DFT results

crystal  symmetry  theory  remark  result
Zr2PdGe2  P4/mbm  SevenNet-l3i5 (machine-learned potential)  -  C44 64.95 GPa; Hill-averaged Poisson ratio 0.326; isotropic aggregate V_P 4.982 km/s; isotropic aggregate V_S 2.532 km/s; Debye temperature Θ_D from the average sound velocity 320.5 K
Au4Ag3Al  P4/mmm  PET-OMat-S (machine-learned potential)  -  C44 37.74 GPa; Hill-averaged Poisson ratio 0.408; isotropic aggregate V_P 3.201 km/s; isotropic aggregate V_S 1.261 km/s; Debye temperature Θ_D from the average sound velocity 163.9 K
FeIn3  P4_2/mnm  PET-OMat-S (machine-learned potential)  -  C44 52.84 GPa; frequency of the highest optical mode at Γ in the computed cell 251.2 cm-1; Hill-averaged Poisson ratio 0.278; isotropic aggregate V_P 4.066 km/s; isotropic aggregate V_S 2.256 km/s; Debye temperature Θ_D from the average sound velocity 270.1 K
VSe2H  R3m  PET-OMAD-S+D3(BJ) (machine-learned potential)  -  C44 34.11 GPa; Hill-averaged Poisson ratio 0.244
Co2Pt3  I4/mmm  MEAM (force field)  -  C44 116.1 GPa; Hill-averaged Poisson ratio 0.348; isotropic aggregate V_P 4.526 km/s; isotropic aggregate V_S 2.184 km/s; Debye temperature Θ_D from the average sound velocity 304.5 K
Zr4PdAg  P4/mmm  SevenNet-l3i5 (machine-learned potential)  -  C44 31.76 GPa; Hill-averaged Poisson ratio 0.387; isotropic aggregate V_P 4.244 km/s; isotropic aggregate V_S 1.821 km/s; Debye temperature Θ_D from the average sound velocity 222.2 K
Cd4SnS4Se  R3m  PET-OMat-S (machine-learned potential)  -  C44 29.72 GPa; Hill-averaged Poisson ratio 0.299; isotropic aggregate V_P 4.156 km/s; isotropic aggregate V_S 2.227 km/s; Debye temperature Θ_D from the average sound velocity 263.4 K
BaIr8P4  I4/m  PET-OMat-S (machine-learned potential)  -  C44 88.40 GPa; Hill-averaged Poisson ratio 0.340; isotropic aggregate V_P 4.652 km/s; isotropic aggregate V_S 2.293 km/s; Debye temperature Θ_D from the average sound velocity 298.9 K
Ga3Al5As6Sb2  R3m  PET-MAD-S 1.6 (machine-learned potential)  -  C44 32.75 GPa; Hill-averaged Poisson ratio 0.252; Vickers hardness predicted by an empirical model 5.489 GPa
ordered Na0.75Li0.25BC  P-6m2  PBEsol  -  C44 43.07 GPa; frequency of the highest optical mode at Γ in the computed cell 1096 cm-1; Hill-averaged Poisson ratio 0.194
ordered IrIn0.2Ga0.8  P4/mmm  SevenNet-0 (machine-learned potential)  -  C44 25.15 GPa; Hill-averaged Poisson ratio 0.448; isotropic aggregate V_P 3.869 km/s; isotropic aggregate V_S 1.189 km/s; Debye temperature Θ_D from the average sound velocity 163.4 K
MnSn4Te5  I4  MACE-MPA-0 (machine-learned potential)  -  C44 10.74 GPa; Hill-averaged Poisson ratio 0.273; isotropic aggregate V_P 3.085 km/s; isotropic aggregate V_S 1.725 km/s; Debye temperature Θ_D from the average sound velocity 181.7 K
Nb4Al2CN  P-3m1  PET-OMat-S (machine-learned potential)  -  C44 126.6 GPa; Hill-averaged Poisson ratio 0.268
Ba6Ru2N6O  R-3  SevenNet-0 (machine-learned potential)  -  C44 6.22 GPa; frequency of the highest optical mode at Γ in the computed cell 665.3 cm-1; Hill-averaged Poisson ratio 0.349; isotropic aggregate V_P 2.982 km/s; isotropic aggregate V_S 1.435 km/s; Debye temperature Θ_D from the average sound velocity 170.5 K
BaMg6Ag3Au  P-6m2  PET-OMAD-S (machine-learned potential)  -  C44 26.56 GPa; frequency of the highest optical mode at Γ in the computed cell 257.4 cm-1; mixing energy relative to BaMg6Ag4 and BaMg6Au4 in the P-6m2 structure -14.41 meV/atom; Hill-averaged Poisson ratio 0.309; isotropic aggregate V_P 3.755 km/s; isotropic aggregate V_S 1.976 km/s
SrLaPt2As2  P-3m1  PET-OMat-S (machine-learned potential)  -  C44 26.91 GPa; Hill-averaged Poisson ratio 0.330; isotropic aggregate V_P 3.724 km/s; isotropic aggregate V_S 1.875 km/s; Debye temperature Θ_D from the average sound velocity 218.3 K
La4In2O  I4/mmm  SevenNet-0 (machine-learned potential)  -  C44 3.32 GPa; Hill-averaged Poisson ratio 0.406; isotropic aggregate V_P 3.261 km/s; isotropic aggregate V_S 1.296 km/s; Debye temperature Θ_D from the average sound velocity 140.2 K
WRu3Al2  P4/mmm  PET-OMat-S (machine-learned potential)  -  C44 119.6 GPa; Hill-averaged Poisson ratio 0.302; isotropic aggregate V_P 5.766 km/s; isotropic aggregate V_S 3.071 km/s; Debye temperature Θ_D from the average sound velocity 423.1 K
Ag5Cu3  R-3m  PET-OMat-S (machine-learned potential)  -  C44 24.80 GPa; frequency of the highest optical mode at Γ in the computed cell 216.7 cm-1; Hill-averaged Poisson ratio 0.383; isotropic aggregate V_P 3.813 km/s; isotropic aggregate V_S 1.660 km/s; Debye temperature Θ_D from the average sound velocity 222.8 K
MnFePdNi  P3m1  MACE-MPA-0 (machine-learned potential)  -  C44 50.45 GPa; Hill-averaged Poisson ratio 0.299
Zr6RuIn2  P-62m  PET-MAD-S 1.6 (machine-learned potential)  -  C44 54.03 GPa; Hill-averaged Poisson ratio 0.321; isotropic aggregate V_P 4.467 km/s; isotropic aggregate V_S 2.295 km/s; Debye temperature Θ_D from the average sound velocity 272.9 K
RbNaCd2Bi2  P4mm  r2SCAN  -  C44 4.37 GPa; Hill-averaged Poisson ratio 0.307; isotropic aggregate V_P 2.125 km/s; isotropic aggregate V_S 1.122 km/s; Debye temperature Θ_D from the average sound velocity 114.8 K
Co5NiCu  R3m  EAM (force field)  -  C44 54.96 GPa; Hill-averaged Poisson ratio 0.329; isotropic aggregate V_P 5.354 km/s; isotropic aggregate V_S 2.706 km/s; Debye temperature Θ_D from the average sound velocity 403.6 K
Mg2Sc2Pd  I4/mmm  SevenNet-l3i5 (machine-learned potential)  -  C44 17.45 GPa; Hill-averaged Poisson ratio 0.373; isotropic aggregate V_P 4.244 km/s; isotropic aggregate V_S 1.908 km/s; Debye temperature Θ_D from the average sound velocity 229.9 K
CsNa2TaS4  I-42m  MACE-MPA-0 (machine-learned potential)  -  C44 9.13 GPa; Hill-averaged Poisson ratio 0.309; isotropic aggregate V_P 3.193 km/s; isotropic aggregate V_S 1.678 km/s; Debye temperature Θ_D from the average sound velocity 178.3 K
InTiO2  C2/m  MACE-MPA-0 (machine-learned potential)  -  C44 28.51 GPa; Hill-averaged Poisson ratio 0.340; isotropic aggregate V_P 5.419 km/s; isotropic aggregate V_S 2.670 km/s; Debye temperature Θ_D from the average sound velocity 359.4 K
TiTaZnC  R3m  SevenNet-0 (machine-learned potential)  -  C44 47.09 GPa; Hill-averaged Poisson ratio 0.313; isotropic aggregate V_P 4.752 km/s; isotropic aggregate V_S 2.477 km/s; Debye temperature Θ_D from the average sound velocity 340.5 K
Ni2AuCuSn4  P-3m1  MACE-MPA-0 (machine-learned potential)  -  C44 42.39 GPa; Hill-averaged Poisson ratio 0.321; isotropic aggregate V_P 3.798 km/s; isotropic aggregate V_S 1.949 km/s; Debye temperature Θ_D from the average sound velocity 242.0 K
ordered Mg0.4Zn0.6S0.4Te0.6  R3m  SevenNet-l3i5 (machine-learned potential)  -  C44 16.24 GPa; Hill-averaged Poisson ratio 0.328; isotropic aggregate V_P 4.095 km/s; isotropic aggregate V_S 2.073 km/s; Debye temperature Θ_D from the average sound velocity 229.8 K
Cs2In3  I4/mmm  PBEsol  -  C44 9.12 GPa; Hill-averaged Poisson ratio 0.253; isotropic aggregate V_P 2.530 km/s; isotropic aggregate V_S 1.454 km/s; Debye temperature Θ_D from the average sound velocity 141.7 K
VCrFe2  F-43m  r2SCAN  doubtful  C44 118.4 GPa; highest spin magnetic moment among all atomic sites 2.741 μ_B; Hill-averaged Poisson ratio 0.219
HfIrCuAl  F-43m  PBEsol  -  C44 61.84 GPa; Hill-averaged Poisson ratio 0.398; isotropic aggregate V_P 4.369 km/s; isotropic aggregate V_S 1.796 km/s; Debye temperature Θ_D from the average sound velocity 244.8 K